Simulation summary

MFM capacitor at V = 0 (film: Pca21 Hf₀.₅Zr₀.₅O₂ (111), both electrodes: Ru (0001)), ordered alloy, 6 cation layers thick, Ru (hcp) strained to the film's in-plane lattice, single up-polarized domain, abrupt interfaces, polarization zero at cubic fluorite, top interface enriched by 1/4 O per topmost cation; RPBE on r2SCAN+rVV10 geometries (remark: not checked against measurements; includes any change in the interface's reconstruction); uncorrected reaction energy for adding oxygen to the stoichiometric interface from O₂ at 0 K -2.70 eV per O added
MFM capacitor at V = 0 (film: Pca21 Hf₀.₅Zr₀.₅O₂ (001), both electrodes: Mo (110)), bcc molybdenum constrained to the film's in-plane cell, ordered alloy 8 cationic layers thick, one domain, sharp interfaces, 1/2 surplus oxygen per outer-layer cation on the top-electrode side, polarization defined against cubic fluorite and pointing to that side; PBEsol with a finer k-mesh on r2SCAN+rVV10 geometries (remark: not checked against measurements; includes any change in the interface's reconstruction); uncorrected reaction energy for adding oxygen to the stoichiometric interface from O₂ at 0 K -4.24 eV per O added
MFM capacitor at V = 0 (film: Pca21 Hf₀.₅Zr₀.₅O₂ (001), both electrodes: W (110)), 8 cation planes thick, ordered alloy, bcc W strained to fit the film, abrupt single-domain model, polarization counted from cubic fluorite, with 1 O added for each outermost cation at its top interface, polarized toward the top interface; PBEsol with a finer k-mesh on r2SCAN+rVV10 geometries (remark: not checked against measurements; includes any change in the interface's reconstruction); uncorrected reaction energy for adding oxygen to the stoichiometric interface from O₂ at 0 K -3.86 eV per O added